Calculated properties

We ran r2SCAN on ZrGa$_2$ (space group No. 74) and found that its enthalpy of formation is -0.64 eV/atom.
We ran VASP (PBEsol with hybrid band edges) on ZnSe with 10% ZnS, doped with 10^16 cm⁻³ N, grown at 1000 °C with anion share 0.4 and found that its log10 of the p-type carrier density in 1/cm³ is 15.96, its log₁₀ of the charge carried by compensating defects in e per cm³ is 14.87 and its supersaturation expressed as a chemical potential difference is -0.270 eV.
When CaHF (space group P42/mmc) is calculated with r2SCAN, the volumetric mass density is 2.50 g/cm³, the signed distance to the hull of all other phases (positive above) is 20 meV per atom and the E$_{coh}$ per atom is 4.20 eV/atom.
When La2MgO4 (space group Cmce) is calculated with r2SCAN, the calculated lowest direct bandgap is 3.63 eV.
We ran Quantum ESPRESSO (PBE) on 9 µm of 2H-C, doped to 2e15 cm⁻³ (remark: an upper limit) and found that its decimal logarithm of the current density due to tunnelling at breakdown is -20 A/cm².
When selenium-doped Al$_{32}$Ga$_{14}$B$_2$N$_{48}$ subjected to −2% strain is calculated with VASP (PBEsol, Makov-Payne), the depth of the (+/−) level is -0.108 eV, the correlation energy (U) is 0.322 eV and the optical ionisation energy is 0.665 eV.
When caustic soda (space group No. 36) is calculated with r2SCAN+rVV10, the calculated bandgap is 4.29 eV.
We ran HSE06 on RbTa(BO$_3$)$_2$ (space group No. 148) and found that its calculated lowest direct bandgap is 4.62 eV.